Computed values

YPSe (Pnma, #62) by r2SCAN meta-GGA -> electrons per atom (filled shells, Y 4d) 2.0, electrons per atom (filled shells, P 3p) 3.5, band centre from the valence band top (filled shells, P 3p) -3.45 eV, electrons per atom (filled shells, Se 4p) 4.6, band centre from the valence band top (filled shells, Se 4p) -2.91 eV